1. SnSe [Fm-3m], on the lattice of PbSe: PW91 G<sub>H</sub> 24.55 GPa, E<sub>VRH</sub> 59.91 GPa, single-crystal elastic constant C11 90.54 GPa, single-crystal elastic constant C12 8.23 GPa, single-crystal elastic constant C44 17.14 GPa, polycrystalline Poisson's ratio ν (Hill average) 0.220 [expt.: unstrained SnSe (Pnma): Young's modulus 26.4 GPa (ultrasonic pulse echo); unstrained SnSe (α, Pnma): shear modulus 16 GPa, Poisson's ratio 0.22]
2. LiAgCl2 [R-3m], -3% uniaxial strain along [0001]: GGA-PBE harmonic mean of the directional hole effective masses 1.089 m0, ΔE vs. the undeformed cell 2.066 meV atom⁻¹, uniaxial stress (tension positive) -0.986 GPa